First-principles data

cubic Laves phase HfW2, r2SCAN structure
functional: r²SCAN + Boltzmann transport with a constant mean free path
remark: this method missed its lab check; the mean Hall coefficient's sign depends on the scattering that is assumed
normal Hall coefficient at 295 K (low field, negative for n-type conduction): -1.92 ×10⁻¹⁰ m³/C

the gas-phase reaction SiCl(CH3)3 + Si(NH2)(OSiH3)3 → Si(CH3)3(NHSi(OSiH3)3) + HCl, second reactant: a molecular model of an amino group on oxide; surface modeled: silicon oxynitride
functional: PW6B95-D3(BJ)//ωB97X-D3(BJ)
remark: not checked against measurements
ΔH_rxn at 298 K: 34.3 kJ/mol